## Br3InMg2S2 (space group C2/m, #12)
r²SCAN results
volumetric mass density: 3.57 g/cc
energy above the lowest-energy combination of other phases: 47 meV/atom
cohesive energy of the solid: 3.34 eV atom⁻¹

## Li2MoSi4Ti (space group P4/mmm, #123)
r²SCAN results
magnetic moment: 0.00 Bohr magnetons per atom

## Al20ThW2 (space group Fd-3m, #227)
r²SCAN results
theoretical bandgap energy: 0.00 eV

## IrSbSr (space group P213, #198)
r²SCAN results
theoretical bandgap energy: 0.00 eV

## Br6Cd2Hg (space group C2/m, #12)
r2SCAN+rVV10 with independent particles and HSE06's gap, at 589 nm results
birefringence at 589 nm (if below the direct band gap): 0.035
real part of the refractive index at 589 nm (provided the direct gap exceeds the photon energy): 2.14

## AgIrO2 (space group R-3m, #166)
HSE06 results
theoretical minimum vertical gap between the valence and conduction bands: 2.08 eV

## AlLiNbRh (space group F-43m, #216)
r²SCAN results
theoretical bandgap energy: 0.29 eV

## Na3NbO4 (trisodium niobate) (space group C2/m, #12)
r²SCAN results
static εr: 13.2